Calculated properties

r2SCAN on HSE06 geometries gives the In<sub>Ga</sub>–B<sub>Ga</sub> complex in wurtzite gallium nitride (charge +1, spin 1/2, about C1 symmetry, nucleus: Ga with 4 N at 1.93 to 1.95 Å, 1.93 Å from the atom with the most spin, the higher in isotropic coupling's size of 2 such) (remark: the isotropic part lacks core polarization; in a test radical the isotropic part was over 25% off the all-electron value) a ⁶⁹Ga isotropic hyperfine coupling of -101 MHz and a ⁶⁹Ga anisotropic hyperfine parameter b (A∥ = a + 2b) of -0.46 MHz.

PBEsol on HSE06 geometries predicts that the H<sub>i</sub>–Li<sub>Ga</sub> complex in β-gallium oxide (space group C2/m) (charge 0, spin 1/2, on the Ga site with 4 O at a mean 1.84 Å, about C1 symmetry, nucleus: Ga with 6 O at 1.92 to 2.08 Å, 2.0 Å from the atom with the most spin) (remark: the isotropic part lacks core polarization) has a ⁶⁹Ga isotropic hyperfine coupling of -55.3 MHz and a ⁶⁹Ga anisotropic hyperfine parameter b (A∥ = a + 2b) of -0.40 MHz.